DFT results

RPBE//r²SCAN+rVV10 predicts that the reaction NH3(g) → NH2* + H* (dissociative adsorption) at two neighbouring rebonded atoms at a step's foot (bare Si and bare Si) on Si(001)-(2×1) with SB steps having rebonded edges and H passivation away from the reaction site (periodic surface cell, 4.73 nm²) (remark: not checked against measurements) has an E<sub>ads</sub> of the unreacted molecule (negative = bound) of -1.01 eV and a reaction energy with the separated reactants as the zero of energy, to the product of -2.12 eV. HSE06-D3(BJ)//r²SCAN+rVV10 predicts that the reaction O-H* + HfCl4 → O-HfCl3* + HCl (first ligand exchange) on hydroxylated hexagonal La2O3(0001), with 10.0 OH per nm² (1.20 nm² cell) (remark: r2SCAN+rVV10 missed its lab check on barriers; a higher saddle may lie on the way; a lower path may exist; other bonds change too; the saddle may be that of another motion) has an E<sub>a</sub> from the adsorbed state of 2.04 eV, an apparent barrier referenced to separated reactants of -2.23 eV and a barrier for the back reaction out of an intermediate of 2.03 eV. DFT-HSE06 predicts that an interstitial O<sub>2</sub> molecule in amorphous In-Ga-Zn oxide (In:Ga:Zn = 3:2:1) (located by a void, where at net charge 0 it sits as triplet molecular O<sub>2</sub>, one end forming a 2.63 Å In–O bond and the other O free of metal bonds) (remark: a learned potential made the glass; not checked against measurements, and a related check on crystals missed; one site in one model) has a (-2/0) CTL below the CBM of 0.57 eV, a (-1/0) CTL below the CBM of 1.01 eV and a (-2/-1) CTL below the CBM of 0.14 eV. transition-state theory on r²SCAN+rVV10 gives the reaction O-H* + Ru(dmpd)2 → O-Ru(dmpd)* + Hdmpd (Ru(dmpd)2 = bis(2,4-dimethylpentadienyl)ruthenium) on amorphous Ta<sub>2</sub>O<sub>5</sub> surface with an OH density of 4.7 nm⁻² (1.27 nm² supercell, gas pressure 10 Pa) (remark: this method missed its lab check on sticking probabilities; a higher saddle may lie on the way; an upper limit; one patch of a glass that a learned potential made; the slab has a lower form) a log10(net TOF / s⁻¹) at 150 °C, without competing reactions of 3.0, a log10(net TOF / s⁻¹) at 250 °C, without competing reactions of 4.0, a log10(net TOF / s⁻¹) at 350 °C, without competing reactions of 3.9 and a log10(net TOF / s⁻¹) at 450 °C, without competing reactions of 3.7. PBEsol on r²SCAN+rVV10 geometries predicts that Al dopant on the Ti sublattice at the (100)-plane 180° domain wall in tetragonal PbTiO<sub>3</sub> (strained to match SrTiO<sub>3</sub> in a and b, defect carrying charge -1 at (0.5, 0.5, 0.5) in units of the non-polar parent's lattice vectors, sheet density of one defect per 65 Å² of wall, wall translated with a flat profile) (remark: not checked against measurements; uncorrected for its images' field, which can attract the wall) has an easier-direction activation barrier for a domain-wall step across the defect of 0.205 eV, an activation energy for the domain wall to step through the defect (harder direction) of 0.205 eV, an overall migration barrier of the domain wall past the defect in the easier direction of 0.438 eV and a largest overall uphill energy for the domain wall to get past the defect, harder of the two directions of 0.439 eV. ωB97M-V//ωB97X-D3(BJ) gives the gas-phase dissociative ionization e⁻ + SnMeBr3 → SnMeBr2⁺ + Br + 2 e⁻ (remark: not checked against measurements) a 0 K thermochemical limit for the reaction of 10.71 eV. r²SCAN-D4//rev-vdW-DF2 predicts that solid Cu(C15H21N2)2 (C15H21N2 has SMILES CN=C(C=C(C)[N-]CC(C)C)c1ccccc1) (molecular crystal, sp. gr. C2/c, Z(primitive) = 2) (remark: the same calculation in rev-vdW-DF2 missed its lab check on differences between like compounds) has a sublimation energy at 0 K without ZPE of 164.1 kJ mol⁻¹, a solid-to-gas enthalpy change at 298 K of 157.5 kJ mol⁻¹ and a D4 vdW part of the vibrationless sublimation energy of 119.8 kJ mol⁻¹. r²SCAN+rVV10 predicts that diethylzinc adsorbed on TiN(100) (clean surface) (simulation cell cross-section 1.16 nm²) has a nearest-neighbour distance from the molecule's Zn to surface N of 2.07 Å, a percentage elongation of the most stretched Zn-C bond of the adsorbate of 4 % and a net Bader charge of the adsorbed molecule of -0.17 e. optB88-vdW//rev-vdW-DF2 gives the reaction CH3CH2C(C)(O)CHCC* → CH3CH2C(C)O* + CHCC* on Ru(10-15) (remark: the same calculation in rev-vdW-DF2 missed its lab check) an activation barrier relative to the adsorbed reactant of 0.87 eV. RPBE//rev-vdW-DF2 gives the reaction Ni(iPr-amd)2* → Ni(CH3CH(CH2)NC(CH3)NCH(CH3)CH3)(iPr-amd)* + H* on Al/Ni-terminated NiAl(110) precovered with 2.4 CH3 per nm² (1.64 nm² cell, iPr-amd: N,N'-diisopropylacetamidinate) (remark: any barrier to entering the layer is left out) an E<sub>TS</sub> − E(gas-phase reactant) of 3.09 eV. r²SCAN-D4//ωB97X-D3(BJ) predicts that the dissociation of gaseous GeF(OH)<sub>2</sub> into GeF(OH) and OH (remark: not checked against measurements) has a bond dissociation energy at 0 K of 2.10 eV. r²SCAN+rVV10 gives parallel-stacked bilayer InSe switched from AbbA BccB to AbbA CaaC by interlayer sliding (compressive normal stress of 0.5 GPa across the layers, letters run bottom to top, capital letters denote anions) (remark: this method missed its lab check) a shear domain wall width (Frenkel-Kontorova model) of 3.15 nm. r²SCAN+rVV10 predicts that Sn(NMe2)4 adsorbed on Si0.5Ge0.5(100)-(2×1), with one Cl on each dimer atom (molecular adsorption, coverage 0.82 nm⁻²) (remark: the gap nearly closes, so it's sensitive to the cell and method; one random arrangement of the alloy) has a total Bader charge summed over the adsorbate atoms, net of nuclear charge of 0.06 e and a ΔE<sub>vac</sub> on adsorption of -0.22 eV. PBE0-D3(BJ)//ωB97X-D3(BJ) gives the gas-phase dissociative ionization e⁻ + CFCl3 → CFCl2⁺ + Cl + 2 e⁻ a 0 K thermochemical limit for the reaction of 11.32 eV. r²SCAN+rVV10 predicts that a free-standing (-111) film of 6 cation layers cut from monoclinic (P21/c) HfO2 (bare, doped with 1 Ti for Hf per 44 Å² cell, dopants in the middle layers) (remark: not checked against measurements) has a mean effective coordination number (ECoN) of Ti of 5.5, an average bond length d<sub>avg</sub> at the Ti site of 2.001 Å, a mean net atomic charge of Ti from Bader analysis of 2.33 e and an avg. bond-vector change (far from dopants) of 0.02 Å. DFT-r2SCAN predicts that t-ZrO<sub>2</sub>:Cr (P42/nmc) with 18.8% Cr on the cation sublattice and 4.69% charge-compensating V_O on the O sublattice (stress-free, Zr<sub>26</sub>Cr<sub>6</sub>O<sub>61</sub> SQS supercell, one configuration) (remark: not checked against measurements; the tetragonal cell is distorted, and is tetragonal only on average) has a calculated energy gap (counting any defect levels) of 1.74 eV. PBE0-D3(BJ)//ωB97X-D3(BJ) gives gaseous SiH3(nBu) (name: butylsilane) (remark: not checked against measurements) a vertical ionization energy of 10.20 eV and an adiabatic ionization energy (AIE) of 9.32 eV. transition-state theory on HSE06-D3(BJ)//r²SCAN+rVV10 gives the reaction O-[C3H9Si]* + WF6 → O-WF5* + [C3H9Si]F at a full inhibitor layer of (dimethylamino)trimethylsilane (bound by SiMe3(NMe2) + H* → SiC3H9* + C2H7N; 2.8 per nm²), less one molecule per cell, on amorphous SiO<sub>2</sub> surface with an OH density of 4.1 nm⁻² (1.45 nm² supercell, gas pressure 10 Pa) (remark: not checked against measurements; one patch of a glass that a learned potential made; the slab has a lower form; with estimated vibrations) a log10(net TOF / s⁻¹) at 250 °C, without competing reactions of -17.0, a log10(net TOF / s⁻¹) at 400 °C, without competing reactions of -13.3 and a log10(net TOF / s⁻¹) at 550 °C, without competing reactions of -10.9. r²SCAN-D4//ωB97X-D3(BJ) gives the electron-induced loss of a singly charged chlorine cation from gas-phase NiHCl leaving neutral NiH and 2 free electrons (remark: not checked against measurements) a 0 K thermochemical limit for the reaction of 16.73 eV. PBEsol (partly with r²SCAN force constants) + T-matrix and Boltzmann transport predicts that a F-on-P substitution in GaP (off-centre F configuration, q = +2, n<sub>def</sub> = 1 × 10^20 cm^-3, phonon–electron scattering omitted) (remark: the same calculation in r2SCAN missed its lab check on dopants that give free carriers; the defect's scattering is probably a little low) has a relative decrease in lattice thermal conductivity κ<sub>L</sub> at 300 K of 73 % and an excess thermal resistivity at 300 K of 28 m K/kW. DFT (LDA) predicts that m-Hf<sub>0.5</sub>Zr<sub>0.5</sub>O<sub>2</sub> (space group P21/c) with substitutional La at 3.12% of cation sites and F at 1.56% of anion sites (stress-free, Zr<sub>16</sub>Hf<sub>15</sub>LaO<sub>63</sub>F SQS supercell, one configuration) has an average clamped static dielectric constant of 18.7, a lowest principal low-frequency permittivity at constant strain, electronic plus ionic of 15.3, an intermediate principal static κ at fixed strain of 19.5 and a largest principal static dielectric constant at fixed strain of 21.2. DFT-r2SCAN gives Si-doped tetragonal HfO<sub>2</sub> (P42/nmc) with 6.25% of the cation sites substituted (film constrained in plane to the (111) net of the polar phase, biaxially strained by 0%, own lowest-energy orientation, alloy modeled by one Hf<sub>30</sub>Si<sub>2</sub>O<sub>64</sub> SQS) (remark: the same calculation in r2SCAN+rVV10 missed its lab check; the tetragonal cell is distorted, and is tetragonal only on average; linear only in small fields; functionals disagree widely) an average clamped static dielectric constant of 44.5, a clamped out-of-plane static dielectric constant, with the fourfold axis tilted about 55° from the normal of 40.9, a lowest principal low-frequency permittivity at constant strain, electronic plus ionic of 19.0, an intermediate principal static κ at fixed strain of 40.7 and a largest principal static dielectric constant at fixed strain of 73.9. r²SCAN+rVV10//rev-vdW-DF2 predicts that the decomposition of chemisorbed or physisorbed AlH<sub>2</sub>I to surface-bound AlHI and H on Al/Ir-terminated IrAl(110) (remark: this method puts whole depositions too far uphill; a bond is so stretched that an adsorbate may be little more than its pieces) has an energy change of the surface reaction, each species adsorbed on its own of -0.23 eV. ωB97X-D3(BJ) predicts that gaseous Zn(vinyl)2⁻ (doublet, anion of: divinylzinc) (remark: the ion is at best metastable) has a distance between the central Zn atom and a coordinating C atom of 2.022 Å and a C–Zn–C interatomic angle of 126 deg. RPBE//rev-vdW-DF2 gives the surface reaction SiF<sub>4</sub>_ads → SiF<sub>3</sub>_ads + F_ads on Ir(211) with 16.4 × 10¹⁴ cm⁻² of preadsorbed Si (cell cross-section 1.09 nm^2) (remark: the layer is metastable) an E<sub>TS</sub> − E(gas-phase reactant) of 1.14 eV and a change in apparent activation energy relative to the clean surface, both measured from the gas phase of 0.04 eV. PBE0-D3(BJ)//ωB97X-D3(BJ) predicts that the formation of the C<sub>2</sub>F<sub>2</sub>⁺/H⁻ ion pair in electron collisions with free CHF=CF molecules (parent molecule: 1,2-difluorovinyl radical) (remark: not checked against measurements) has a 0 K thermochemical limit for the reaction of 13.02 eV. DFT-PBEsol gives antipolar orthorhombic (Pbca) Hf0.5Zr0.5O2 with Cd on 9.38% of the cation sites and compensating vacancies on 4.69% of the O sites (stress-free, one quasi-random Zr15Hf14Cd3O61 cell) (remark: not checked against measurements) a pseudocubic lattice parameter, shortest axis of 5.038 Å, a median of the three pseudocubic lattice parameters of 5.108 Å and a longest edge of the pseudocubic cell of 5.193 Å. DFT-r2SCAN gives an O atom (bonded to 3 In and 1 Zn; 3.13 Å from the defect) at an O vacancy (charge 0; the missing O was bonded to 2 In and 1 Ga; nearest metals Ga at 1.1 Å, In at 2.0 Å, In at 3.0 Å, Zn at 3.2 Å and In at 3.6 Å) in a-InGaZnO<sub>4</sub> (cooling rate 270 K/ps) (remark: not checked against measurements; a learned potential made the glass; includes a lasting rearrangement of the glass; with the core hole its sign may differ) an O 1s binding energy shift in the initial-state approximation, relative to the O mean in the pristine film of -0.11 eV and an initial-state O 1s core-level binding energy shift relative to the same atom in the defect-free structure of -0.54 eV. rev-vdW-DF2//r²SCAN+rVV10 gives the reaction MoCl5 → MoCl4* + Cl* (dissociative adsorption) on bare W(110) (1.13 nm² cell) (remark: not checked against measurements) a reaction energy with the separated reactants as the zero of energy, to the product of -6.41 eV and an energy of reaction from isolated reactants to product, at the best site identified of -7.11 eV. RPBE//rev-vdW-DF2 predicts that Ni(EtCp) adsorbed on Ni/Si-terminated NiSi(010) (axes b < a < c) (remark: the same calculation in rev-vdW-DF2 missed its lab check) has a formation energy E<sub>f</sub> with respect to solid nickel and gaseous CH<sub>4</sub> and H<sub>2</sub> of 7.19 eV. DFT-r2SCAN predicts that an O atom (bonded to 3 Ga; 2.92 Å from the defect) at an O vacancy (charge +2; the missing O was bonded to 3 Ga; nearest metals Ga at 2.0 Å, Ga at 2.2 Å, Ga at 2.3 Å, Ga at 3.2 Å and Ga at 3.9 Å) in a-InGaO (In:Ga = 1:5) (remark: not checked against measurements; a learned potential made the glass; without the cell's charged background, about 0.2 eV higher per unit of positive charge; with the core hole its sign may differ) has an O 1s binding energy shift in the initial-state approximation, relative to the O mean in the pristine film of 0.11 eV and an initial-state O 1s core-level binding energy shift relative to the same atom in the defect-free structure of 0.42 eV. detailed balance with unit sticking on r²SCAN+rVV10//rev-vdW-DF2 gives TaBr<sub>3</sub> adsorbate on Al<sub>3</sub>Ta(110), Al-terminated (remark: the same calculation in rev-vdW-DF2 missed its lab check on binding energies) a lg(k<sub>des</sub>/s⁻¹) at T = 200 °C of -24.0, a lg(k<sub>des</sub>/s⁻¹) at T = 300 °C of -16.6 and a lg(k<sub>des</sub>/s⁻¹) at T = 400 °C of -11.5.